{"compound": "tetragonal SbTi₂", "space_group": "I4/mmm, no. 139", "method": "r2SCAN", "rms Fermi velocity [10⁵ m/s]": 2.06}
{"compound": "rhombohedral CsO₈Re₂Tl", "space_group": "R3̄, no. 148", "method": "r2SCAN+rVV10", "E_f [eV atom⁻¹]": -1.8}